Calculations on a hafnium dopant on a tantalum site in hexagonal ordered Ta0.5Nb0.5N (P-6m2) (substituted fraction x = 1/8) with PBE yield a lattice constant a of 2.963 Å, a lattice constant c of 11.57 Å, a mean distance from the doped site to its 6 nearest neighbours of 2.269 Å and a change in volume per atom of 0.522 %.

With r2SCAN, we obtain for Pd4Ni2Sn2Ge (Pm) (remark: doubtful: the cell and its end members may not have kept one structure) an energy of mixing from Pd4Ni2Ge3 and Pd4Ni2Sn3 in the Amm2 structure of 22.41 meV/atom.

Calculations on a neutral vacancy on the tin sublattice in half-Heusler AuMnSn (24 atoms per supercell) with r2SCAN (remark: doubtful) yield a spin polarisation near the Fermi level of 6.58 % and a net spin moment of the cell of 35.05 μB.

Calculations on a neutral vacancy on the sulfur sublattice (site 3 of 3) in trigonal ordered ZnS0.75Se0.25 (P3m1) (32-atom cell, μi = μi(pure element)) with r2SCAN+rVV10 yield a formation energy of 4.3 eV.

With r2SCAN+D3(BJ)-ATM, we obtain for matlockite-type BaFI a calculated widest gap near the Fermi level of 4.473 eV and a calculated gap between filled and empty levels of 4.473 eV.

Calculations on Hf substituting for Ta in Ta2Si (I4/mcm) (25% Hf) with PBEsol yield a density of states within about 0.4 eV of the Fermi level of 0.562 states/eV per atom.

Calculations on orthorhombic Mg3SSeTe (Imm2) with PBEsol yield a volume of 27 Å³/atom.

With PET-MAD-S 1.6 (machine-learned potential), we obtain for tetragonal ordered Cd0.5Hg0.5Te (P-4m2) a bulk modulus of 38 GPa.

Calculations on a neutral vacancy on the nitrogen sublattice (next to 3 Nb and 3 Ta) in hexagonal N3Nb2Ta (P-6m2) (24-atom cell, μi = μi(pure element)) with PBE yield a formation energy of 4.5 eV.

With r2SCAN, we obtain for the (1 0 0) surface of tetragonal ordered Si1.5Ge0.5C (I-4m2) (9.7 Å thick) a density of states within about 0.2 eV of the Fermi level of 0.137 states/eV per atom.

With PBE, we obtain for a neutral Sr vacancy (4-fold site) in Sr5Si3 (Fmmm) (32-atom cell) a mean outward shift of the defect site's first shell of neighbours of 0.138 Å and a largest shift of a host atom of 0.243 Å.

Calculations on monoclinic SSeTeZn3 (Cm) with PBE yield a formation energy of -0.6 eV/atom.

Calculations on an indium dopant on a tin site (next to 1 Ge and 3 Si) in trigonal ordered Sn0.25Ge0.625Si0.125 (P3m1) (12.5% In substitution) with LAK yield a calculated gap between filled and empty levels of 0.000 eV.

Calculations on the (100) surface of rammelsbergite (NiAs2) (Pnnm) (11.7 Å film) with PBEsol yield a mean distance to the nearest neighbour of 2.291 Å, a distance between the film's outermost nuclei of 11.23 Å and a shortest distance between two atoms of 2.242 Å.

Calculations on a tin dopant on a silicon site in tetragonal Al7Si (P4/mmm) (substituted fraction x = 1/8) with PBEsol yield a lattice constant a of 5.688 Å, a lattice constant c of 3.978 Å, a mean distance from the doped site to its 12 nearest neighbours of 2.915 Å and a change in volume per atom of 1.331 %.

Calculations on a neutral Al-on-Ir antisite in B2 IrAl (Pm-3m) (64-atom cell) with r2SCAN (remark: doubtful) yield a density of states within about 0.4 eV of the Fermi level of 0.227 states/eV per atom.